[PET-MAD-S 1.6 (machine-learned potential)] tetragonal NbTaAg6S8 (space group P-4m2), neutral antisite niobium on the silver sublattice (Nb_Ag) (site 2 of 3), pure-element reservoirs, 32-atom supercell: defect formation enthalpy ΔH_f = -0.23 eV
[hybrid DFT (HSE06)] rhombohedral AgAuPt2Sc4 (space group R-3m), neutral hydrogen interstitial defect (H_i), pure-element reservoirs, 32-atom supercell (remark: doubtful: it includes the strain energy of another functional's geometry): defect formation enthalpy ΔH_f = 0.00 eV
[SevenNet-0 (machine-learned potential)] Ta2TiC2Si (space group I4mm), neutral Ta vacancy (5-fold site), 30-atom cell, from the pure elements (remark: doubtful: it relaxed to a cell whose proportions differ from the given one's by over 8%): defect formation enthalpy ΔH_f = 5.16 eV
[DFT (r2SCAN)] monoclinic InScY2N4 (space group C2/m), neutral missing yttrium atom (v_Y) (site 2 of 2), pure-element reservoirs, 32-atom supercell: defect formation enthalpy ΔH_f = 9.09 eV
[r²SCAN+rVV10] ZrSnPtS6 (space group Cm), neutral Zr vacancy, 36-atom cell, from the pure elements (remark: doubtful): defect formation enthalpy ΔH_f = 8.28 eV
[PET-OMAD-S (machine-learned potential)] tetragonal Cu2La2Mg (space group P4/mbm), neutral missing copper atom (v_Cu), pure-element reservoirs, 30-atom supercell (remark: doubtful: it relaxed to a cell whose proportions differ from the given one's by over 8%): defect formation enthalpy ΔH_f = 0.11 eV
[DFT (LDA)] tetragonal AgAu4 (space group I4/mmm), neutral silver self-interstitial (Ag_i), silver-rich, 25 atoms/cell (remark: doubtful: it includes the strain energy of another functional's geometry): defect formation enthalpy ΔH_f = 2.95 eV
[rVV10] monoclinic TlLiCl4 (space group C2/m), neutral missing chlorine atom (v_Cl) (next to 2 Li and 1 Tl), pure-element reservoirs, 36-atom supercell: defect formation enthalpy ΔH_f = 1.53 eV
[DFT (r2SCAN)] Mg2CdZnO4 (space group P4/mmm), neutral Mg vacancy (site 1 of 2), 32-atom cell, from the pure elements: defect formation enthalpy ΔH_f = 7.80 eV
[r²SCAN+SOC] orthorhombic Pt5RuTi2 (space group Pbam), neutral antisite titanium on the platinum sublattice (Ti_Pt) (site 3 of 3), pure-element reservoirs, 32-atom supercell (remark: doubtful: it includes the strain energy of another functional's geometry): defect formation enthalpy ΔH_f = -0.46 eV
[BEEF-vdW] tetragonal Ga5ZnY (space group P4/mmm), neutral missing zinc atom (v_Zn), pure-element reservoirs, 28-atom supercell (remark: doubtful: it includes the strain energy of another functional's geometry): defect formation enthalpy ΔH_f = -0.42 eV
[DFT (r2SCAN)] trigonal Ti2Hf4CN5 (space group P3m1), neutral antisite nitrogen on the carbon sublattice (N_C), pure-element reservoirs, 48-atom supercell: defect formation enthalpy ΔH_f = -1.53 eV